monoclinic zirconium(IV) oxide (space group P21/c), O_i-O_i complex, charge +1, spin 1/2, about C1 symmetry / r²SCAN on HSE06 geometries / total spin population on the O atoms 1.02 electrons / total spin population on the Zr atoms -0.02 electrons
low quartz (silicon(IV) oxide), Pt_Si defect, charge +1, spin 1/2, about C2 symmetry / PBEsol on HSE06 geometries (remark: the ground state is unsure) / total spin population on the O atoms 0.59 electrons / total spin population on the Pt atoms 0.41 electrons / total spin population on the Si atoms 0.01 electrons
zinc monoxide, Sn_Zn defect, charge +1, spin 1/2, about C3v symmetry / DD-PBE0 on HSE06 geometries (remark: probably depends on the cell's size) / total spin population on the O atoms 0.57 electrons / total spin population on the Sn atoms 0.17 electrons / total spin population on the Zn atoms 0.26 electrons
zircon (ZrSiO4), v_Zr defect, charge +1, spin 1/2, about C1 symmetry / PBEsol on HSE06 geometries (remark: the state is in doubt) / total spin population on the O atoms 1.02 electrons / total spin population on the Si atoms -0.01 electrons / total spin population on the Zr atoms -0.01 electrons
elemental silicon, Pt_Si-O_i complex, charge -1, spin 1/2, about Cs symmetry / DD-PBE0 on HSE06 geometries (remark: sensitive to the k-mesh) / total spin population on the O atoms 0.00 electrons / total spin population on the Pt atoms 0.20 electrons / total spin population on the Si atoms 0.80 electrons
rutile tin(IV) oxide (space group P42/mnm), v_O defect, charge +1, spin 1/2, about C2v symmetry / PBEsol on HSE06 geometries / total spin population on the O atoms 0.54 electrons / total spin population on the Sn atoms 0.46 electrons
anatase TiO2 (space group I41/amd), Sn on Ti's site, charge +1, spin 1/2, about C2v symmetry / DD-PBE0 on HSE06 geometries / total spin population on the O atoms 1.06 electrons / total spin population on the Sn atoms 0.00 electrons / total spin population on the Ti atoms -0.06 electrons
antiferrodistortive strontium titanium trioxide, v_Sr defect, charge -1, spin 1/2, about C1 symmetry / HSE06 (remark: this charge is never the stable one; some of the distortion may be the host's own) / total spin population on the O atoms 1.07 electrons / total spin population on the Sr atoms -0.01 electrons / total spin population on the Ti atoms -0.06 electrons